Q: What does DFT-r2SCAN give for Ba4N2HBr (R-3m)?
A: The lowest optical phonon at the zone centre (negative if imaginary) is 25.37 cm⁻¹, the mean electronic relative permittivity is 5.420 and the long-wavelength refractive index (mean over directions) is 2.328.

Task: estimate the PET-MAD-S 1.6+D3(BJ) (machine-learned potential) result for rhombohedral Br6 Cu2 Sn1 (R3̄) (at 4 gigapascals).
Answer: lowest optical phonon at the zone centre (negative if imaginary) 35.28 cm⁻¹

Q: What does SOGGA give for monoclinic Ga1 In1 N4 Sc2 (Pm) (at the lattice parameters of Sc₂InAlN₄)?
A: The lowest optical phonon at the zone centre (negative if imaginary) is 96.47 cm⁻¹.

Task: estimate the PET-OMAD-S (machine-learned potential) result for elpasolite Rb₂NaInF₆.
Answer: lowest optical phonon at the zone centre (negative if imaginary) -29.98 cm⁻¹